Computed values

crystal, case, theory, remark, result
amorphous Ga-Zn oxide (Ga:Zn = 1:1), "O atom (bonded to 2 Ga and 1 Zn; 2.72 Å from the defect) at an O vacancy holding two H (charge 0; as two H on metals; the missing O was bonded to 2 Ga and 1 Zn; nearest metals Ga at 1.7 Å, Ga at 2.0 Å, Zn at 2.4 Å, Zn at 3.0 Å and Zn at 3.3 Å)", r²SCAN, such values missed their lab check; a learned potential made the glass, quadrupole coupling C_Q of ¹⁷O 4.53 MHz; field-gradient asymmetry η 0.49
amorphous Ga-Zn oxide (Ga:Zn = 2:1), "O atom (neighbours Ga at 1.89 Å (which has 5 O), Zn at 1.91 Å (4 O), Ga at 1.92 Å (5 O); 3.2 Å from the defect) at interstitial H (charge -1; as H on metal; nearest metals Ga at 1.6 Å, Zn at 1.8 Å, Ga at 3.0 Å, Ga at 3.1 Å and Ga at 3.2 Å)", LAK on r²SCAN geometries, such values missed their lab check; a learned potential made the glass; usually not the lowest form at this charge; includes a lasting rearrangement of the glass, quadrupole coupling C_Q of ¹⁷O 4.20 MHz; field-gradient asymmetry η 0.22
amorphous indium zinc oxide with an atomic In:Zn ratio of 1:5, "O atom (bonded to 4 Zn; 2.49 Å from the defect) at an O vacancy holding one H (charge -1; as H on metal; the missing O was bonded to 4 Zn; nearest metals Zn at 1.9 Å, Zn at 1.9 Å, Zn at 2.0 Å, Zn at 2.5 Å and In at 3.0 Å)", LAK on r²SCAN geometries, "such values missed their lab check; a learned potential made the glass; it may ionize in a larger cell; metals trap two of the electrons, and in HSE06 such forms are almost never as stable as charge +1", quadrupole coupling C_Q of ¹⁷O 1.60 MHz
amorphous In-Ga-Zn oxide (In:Ga:Zn = 1:4:1), "O atom (bonded to 1 In and 2 Ga; 2.78 Å from the defect) at an O vacancy (charge +2; the missing O was bonded to 1 In and 2 Ga; nearest metals Ga at 2.1 Å, In at 2.1 Å, Ga at 2.6 Å, Ga at 3.0 Å and In at 3.5 Å)", LAK on r²SCAN geometries, such values missed their lab check; a learned potential made the glass, quadrupole coupling C_Q of ¹⁷O 4.09 MHz
amorphous gallium zinc oxide with an atomic Ga:Zn ratio of 5:1, "O atom (bonded to 3 Ga; 2.66 Å from the defect) at an O vacancy holding one H (charge +1; as H on metal; the missing O was bonded to 3 Ga; nearest metals Ga at 1.9 Å, Ga at 2.0 Å, Ga at 2.3 Å, Ga at 3.4 Å and Ga at 3.4 Å)", HSE06 on r²SCAN geometries, such values missed their lab check; a learned potential made the glass, quadrupole coupling C_Q of ¹⁷O 5.69 MHz
amorphous gallium zinc oxide with an atomic Ga:Zn ratio of 1:2, "O atom (bonded to 1 Ga and 3 Zn; 3.84 Å from the defect) at interstitial H (charge -1; as a hydroxyl; nearest metals Zn at 2.4 Å, Zn at 2.5 Å, Ga at 2.6 Å, Zn at 2.7 Å and Ga at 3.2 Å)", HSE06 on r²SCAN geometries, "such values missed their lab check; a learned potential made the glass; the structure isn't a minimum in HSE06; metals trap two of the electrons, and in HSE06 such forms are almost never as stable as charge +1; includes a lasting rearrangement of the glass", quadrupole coupling C_Q of ¹⁷O -2.45 MHz
"amorphous mixed oxide of indium, gallium and zinc in the atomic proportions 5:1:6", "O atom (bonded to 2 In, 1 Ga and 1 Zn at 1.84 to 2.22 Å), undefected host, quenched structure no. 6", LAK on r²SCAN geometries, such values missed their lab check; a learned potential made the glass, quadrupole coupling C_Q of ¹⁷O -3.06 MHz
amorphous indium gallium oxide with an atomic In:Ga ratio of 3:1, "O atom (bonded to 3 In and 1 Ga; 3.77 Å from the defect) at interstitial H (charge -1; as H on metal; nearest metals In at 1.8 Å, In at 1.9 Å, In at 2.9 Å, In at 3.2 Å and In at 3.3 Å)", r²SCAN, "such values missed their lab check; a learned potential made the glass; usually not the lowest form at this charge; the sign means little, as η is near 1", quadrupole coupling C_Q of ¹⁷O -1.63 MHz; field-gradient asymmetry η 0.94
"amorphous mixed oxide of indium, gallium and zinc in the atomic proportions 10:1:1", "O atom (bonded to 2 In and 1 Ga; 3.38 Å from the defect) at interstitial H (charge -1; as H on metal; nearest metals In at 1.8 Å, In at 2.8 Å, Zn at 2.9 Å, Ga at 3.2 Å and In at 3.2 Å)", HSE06 on r²SCAN geometries, such values missed their lab check; a learned potential made the glass; usually not the lowest form at this charge; includes a lasting rearrangement of the glass, quadrupole coupling C_Q of ¹⁷O 5.11 MHz
"amorphous mixed oxide of indium, gallium and zinc in the atomic proportions 5:1:3", "O atom (bonded to 3 In and 1 Zn; 2.70 Å from the defect) at an O vacancy holding one H (charge -1; as H on metal; the missing O was bonded to 4 In; nearest metals In at 1.7 Å, In at 1.8 Å, In at 2.2 Å, In at 2.4 Å and Zn at 3.2 Å)", r²SCAN, "such values missed their lab check; a learned potential made the glass; it may ionize in a larger cell; metals trap two of the electrons, and in HSE06 such forms are almost never as stable as charge +1; the sign means little, as η is near 1", quadrupole coupling C_Q of ¹⁷O -3.51 MHz; field-gradient asymmetry η 0.96
amorphous In-Ga-Zn oxide (In:Ga:Zn = 2:3:1), "O atom (bonded to 2 In and 1 Zn at 1.99 to 2.05 Å), defect-free, quenched sample 4", LAK on r²SCAN geometries, such values missed their lab check; a learned potential made the glass, quadrupole coupling C_Q of ¹⁷O 5.37 MHz
"amorphous mixed oxide of indium, gallium and zinc in the atomic proportions 3:2:1", "O atom (bonded to 2 Ga and 1 Zn; 3.09 Å from the defect) at an O vacancy (charge +2; the missing O was bonded to 1 In and 2 Ga; nearest metals In at 1.9 Å, Ga at 2.2 Å, Ga at 2.7 Å, Ga at 3.4 Å and Ga at 3.5 Å)", LAK on r²SCAN geometries, such values missed their lab check; a learned potential made the glass; includes a lasting rearrangement of the glass, quadrupole coupling C_Q of ¹⁷O 4.66 MHz
"amorphous mixed oxide of indium, gallium and zinc in the atomic proportions 3:1:2", "O atom (bonded to 3 In and 1 Ga; to 2 In and 1 Ga without the defect; 2.49 Å from the defect) at an O vacancy holding one H (charge -1; as H on metal; the missing O was bonded to 3 In and 1 Ga; nearest metals In at 2.0 Å, Ga at 2.1 Å, In at 2.2 Å, In at 2.2 Å and Zn at 3.3 Å)", r²SCAN, "such values missed their lab check; a learned potential made the glass; it may ionize in a larger cell; metals trap two of the electrons, and in HSE06 such forms are almost never as stable as charge +1; the sign means little, as η is near 1", quadrupole coupling C_Q of ¹⁷O -2.53 MHz; field-gradient asymmetry η 0.93
"amorphous mixed oxide of indium, gallium and zinc in the atomic proportions 2:1:2", "O atom (bonded to 1 In and 2 Ga; to 2 In and 2 Ga without the defect; 2.84 Å from the defect) at an O vacancy (charge +2; the missing O was bonded to 2 In and 1 Zn; nearest metals In at 2.3 Å, Zn at 2.6 Å, Zn at 2.8 Å, In at 2.9 Å and Zn at 3.2 Å)", r²SCAN, such values missed their lab check; a learned potential made the glass, quadrupole coupling C_Q of ¹⁷O 3.07 MHz; field-gradient asymmetry η 0.62
amorphous form of In2O3, "O atom (bonded to 4 In; 3.78 Å from the defect) at interstitial H (charge -1; as a hydroxyl; nearest metals In at 2.5 Å, In at 2.6 Å, In at 2.7 Å, In at 2.8 Å and In at 2.9 Å)", LAK on r²SCAN geometries, "such values missed their lab check; a learned potential made the glass; it may ionize in a larger cell; metals trap two of the electrons, and in HSE06 such forms are almost never as stable as charge +1; includes a lasting rearrangement of the glass", quadrupole coupling C_Q of ¹⁷O 3.04 MHz
amorphous indium gallium oxide with an atomic In:Ga ratio of 2:1, "O atom (bonded to 2 In and 2 Ga at 2.04 to 2.19 Å), undefected host, quenched structure no. 6", r²SCAN with semicore states, such values missed their lab check; a learned potential made the glass, quadrupole coupling C_Q of ¹⁷O 1.53 MHz